{"formula": "KNa5O3", "sg": "R-3m, rhombohedral", "xc": "HSE06", "calculated minimum direct energy gap [eV]": 2.61}